| Formula | Symmetry | Functional | Result |
|---|---|---|---|
| In₈CoLi₂ | P4/mmm, No. 123 | r2SCAN meta-GGA | occupation n_3d per Co atom 8.0; barycentre of the filled part of the Co 3d band referenced to the Fermi energy -1.36 eV; occupation n_5s per In atom 1.2; barycentre of the filled part of the In 5s band referenced to the Fermi energy -5.35 eV; occupation n_5p per In atom 2.1; barycentre of the filled part of the In 5p band referenced to the Fermi energy -3.34 eV |
| Y₃Ge₂S | Immm, No. 71 | r2SCAN meta-GGA | occupation n_3p per S atom 4.7; barycentre of the filled part of the S 3p band referenced to the Fermi energy -4.09 eV |
| BiLa₆S₄ | Cmcm, No. 63 | r2SCAN+rVV10 | occupation n_6p per Bi atom 3.6; barycentre of the filled part of the Bi 6p band referenced to the Fermi energy -2.56 eV; occupation n_3p per S atom 4.4; barycentre of the filled part of the S 3p band referenced to the Fermi energy -4.63 eV |
| semi-Heusler CuMnSb | - | r2SCAN meta-GGA | occupation n_5p per Sb atom 4.2; barycentre of the filled part of the Sb 5p band referenced to the Fermi energy -3.81 eV |
| Rh₃Ni₃Co | P6₃/m, No. 176 | r2SCAN meta-GGA | occupation n_3d per Co atom 7.6; barycentre of the filled part of the Co 3d band referenced to the Fermi energy -2.86 eV; occupation n_3d per Ni atom 8.7; barycentre of the filled part of the Ni 3d band referenced to the Fermi energy -2.35 eV; occupation n_4d per Rh atom 8.3; barycentre of the filled part of the Rh 4d band referenced to the Fermi energy -3.06 eV |
| In₂Pd₃P | Cmcm, No. 63 | r2SCAN meta-GGA | occupation n_4d per Pd atom 9.2; barycentre of the filled part of the Pd 4d band referenced to the Fermi energy -3.55 eV; occupation n_5s per In atom 1.2; barycentre of the filled part of the In 5s band referenced to the Fermi energy -5.74 eV; occupation n_5p per In atom 1.9; barycentre of the filled part of the In 5p band referenced to the Fermi energy -3.42 eV |
| YIrPdIn | F-43m | r2SCAN meta-GGA | occupation n_5s per In atom 1.1; barycentre of the filled part of the In 5s band referenced to the Fermi energy -6.36 eV; occupation n_5p per In atom 2.1; barycentre of the filled part of the In 5p band referenced to the Fermi energy -3.30 eV |
| Zr3NiPtAuAl3 | P-6 | r2SCAN meta-GGA | occupation n_4d per Zr atom 3.0; barycentre of the filled part of the Zr 4d band referenced to the Fermi energy -2.33 eV; occupation n_3d per Ni atom 8.8; barycentre of the filled part of the Ni 3d band referenced to the Fermi energy -2.42 eV; occupation n_5d per Pt atom 8.8; barycentre of the filled part of the Pt 5d band referenced to the Fermi energy -4.25 eV |
| Ga₃Ir₂Ba₃ | Cmcm, No. 63 | r2SCAN meta-GGA | occupation n_4p per Ga atom 2.4; barycentre of the filled part of the Ga 4p band referenced to the Fermi energy -2.46 eV |
| Na2Mo3Te3O16 | C2 | r2SCAN meta-GGA | occupation n_4d per Mo atom 3.4; occupied Mo 4d band center relative to the valence band maximum -4.45 eV; occupation n_5s per Te atom 1.4; occupied Te 5s band center relative to the valence band maximum -8.08 eV; occupation n_5p per Te atom 1.8; occupied Te 5p band center relative to the valence band maximum -4.45 eV |
| Sb₂C₄O₅F₁₂ | C2/c, No. 15 | r2SCAN+rVV10 | occupation n_2p per O atom 4.7; occupied O 2p band center relative to the valence band maximum -2.92 eV; occupation n_2p per F atom 5.4; occupied F 2p band center relative to the valence band maximum -2.80 eV |
| AlNiLa₄ | P2₁/m, No. 11 | r2SCAN meta-GGA | occupation n_3p per Al atom 2.1; barycentre of the filled part of the Al 3p band referenced to the Fermi energy -1.24 eV |